Computed values

According to r2SCAN+rVV10, orthorhombic vanadium selenide (VSe5) (Cmcm) (evaluated at temperature T = 300 K) (remark: metallic, and in good metals electrons carry most of the heat; the lattice part leaves out scattering by electrons, so may be too high) has an intragrain lattice thermal conductivity along a for a grain size of 100 nm of 6.8 W/mK, a κ_L along b in a single 100 nm grain of 0.56 W/mK and a κ_L along c in a single 100 nm grain of 2.9 W/mK.

At the r2SCAN level, monoclinic bismuth indium gallium sulfide (BiInGa2S6) (C2/c) (evaluated at temperature T = 300 K) shows an intragrain lattice thermal conductivity along a for a grain size of 100 nm of 0.76 W/mK, a κ_L along b in a single 100 nm grain of 0.70 W/mK and a κ_L along c in a single 100 nm grain of 0.98 W/mK.

According to r2SCAN, orthorhombic YAlGeO5 (Pbam) (evaluated at temperature T = 600 K) has an intragrain lattice thermal conductivity along a for a grain size of 100 nm of 3.5 W/mK, a κ_L along b in a single 100 nm grain of 4.5 W/mK and a κ_L along c in a single 100 nm grain of 5.0 W/mK.

According to r2SCAN+rVV10, La2TeS2 (P-3m1) (at 600 K) has an intragrain lattice thermal conductivity along a for a grain size of 100 nm of 1.7 W/mK, a κ_L along b in a single 100 nm grain of 1.7 W/mK and a κ_L along c in a single 100 nm grain of 1.9 W/mK.